DFT results

According to LDA, ZrN on 1.8 nm HfO2 and 0.7 nm SiO2, cap plane with 1 Al and 1 Y has a Vth of -0.661 V, a channel sheet carrier density of 22.7 10¹²/cm², an EWF of 3.54 eV and a work of separation of 5.51 J/m2.
According to drift-diffusion with the PBEsol/HSE06 barrier, the HfN gate on the HfO2/SiO2 dielectric bilayer (1.8 nm/0.7 nm) with 3 O-plane and 4 contact-plane sites unoccupied and a cap plane containing 1 aluminum and 1 scandium atoms has a Vth of 0.479 V.
At the PBE level, TiC/1.8 nm HfO2/0.7 nm SiO2 (O plane: 3 N, contact plane: 4 Al, 2nd plane: 1 N) shows a Vth of -0.285 V, a common logarithm of the gate leakage current per unit area of -1.43 A/cm², an EWF of 3.92 eV and a work of separation of 6.12 J/m2.
According to drift-diffusion with the PBEsol barrier (HSE06 oxide band edges), the high-k/metal gate stack of WC over 1.4 nm HfO2 over 0.7 nm SiO2 with 3 N incorporated in the oxygen plane has a Vth of 0.135 V and a channel sheet carrier density of 9.47 10¹²/cm².
At the LDA level, the MoC-gated HfO2/SiO2 stack (t_HfO2 = 1.8 nm, t_SiO2 = 0.7 nm) with 1 cap-plane Al and 2 contact-plane Ir atoms shows a Vth of 0.404 V, a common logarithm of the gate leakage current per unit area of -4.40 A/cm², a channel sheet carrier density of 4.32 10¹²/cm², an EWF of 4.61 eV and a work of separation of 3.63 J/m2.
At the LDA level, TiN on 1.8 nm HfO2 and 0.7 nm SiO2, cap plane with 2 Al, oxygen plane with 3 vacant, contact plane with 4 vacant shows a Vth of 0.793 V, a common logarithm of the gate leakage current per unit area of -7.85 A/cm², an EWF of 5.00 eV and a work of separation of 8.18 J/m2.
At the drift-diffusion with the PBEsol barrier (HSE06 oxide band edges) level, a dielectric stack of 1.2 nm HfO2 over 0.4 nm SiO2 topped with TaC and containing 1 capping-plane tantalum and 3 oxygen-plane carbon atoms shows a Vth of 0.250 V and a channel sheet carrier density of 10.7 10¹²/cm².
According to r2SCAN, the NbN gate on 1.8-nm-thick HfO2 and 1-nm-thick SiO2 with 1 scandium atom(s) in the capping plane, 3 nitrogen atom(s) in the oxygen plane and 2 vacant site(s) in the second plane has a Vth of -0.0245 V, a common logarithm of the gate leakage current per unit area of -4.23 A/cm² and an EWF of 4.20 eV.
According to PBE, the NbC/HfO2 (2.4 nm)/SiO2 (0.7 nm) gate stack with 1 Al in the cap plane, 3 vacancies in the oxygen plane, 4 vacancies in the contact plane and 2 N in the second plane has a Vth of 0.468 V, a common logarithm of the gate leakage current per unit area of -7.60 A/cm², a channel sheet carrier density of 2.95 10¹²/cm², an EWF of 4.68 eV and a work of separation of 8.17 J/m2.